Calculated properties

formula; system; theory; remark; integral adsorption energy per H atom relative to ½ H2(g), negative if exothermic [eV]
a layer of atomic H on the Rh(100) surface; 10.4 H atoms/nm²; RPBE on rescaled rev-vdW-DF2 geometries; the same calculation in rev-vdW-DF2 missed its lab check on pure metals; -0.35